Q: What does r²SCAN give for SrCaAuZn (Amm2)?
A: The shear modulus is 14.9 GPa, the Young's modulus is 39.3 GPa, the Poisson ratio is 0.32, the density is 5.78 g/cm³, the hydrostatic bulk modulus is 35.9 GPa and the universal anisotropy index is 0.32.

Task: estimate the r²SCAN result for La₃Mg₃Pt₂Au (P6̄2m).
Answer: shear modulus 25.9 GPa, Young's modulus 69.3 GPa, Poisson ratio 0.34, density 8.28 g/cm³, hydrostatic bulk modulus 71.5 GPa and universal anisotropy index 0.20

Q: What does r²SCAN give for Y2ZrInO (P4/mmm)?
A: The shear modulus is 48.3 GPa, the Young's modulus is 124 GPa, the Poisson ratio is 0.28, the density is 6.42 g/cm³, the hydrostatic bulk modulus is 91.4 GPa and the universal anisotropy index is 0.24.

Q: What does r²SCAN give for BiIrS (Pca21)?
A: The shear modulus is 82.6 GPa, the Young's modulus is 207 GPa, the Poisson ratio is 0.25, the density is 12.1 g/cm³, the hydrostatic bulk modulus is 139 GPa and the universal anisotropy index is 0.16.
Experiment gives BiIrS (pyrite type, P213) a density of 12.41 g/cm³ (298 K, ordered, X-ray density).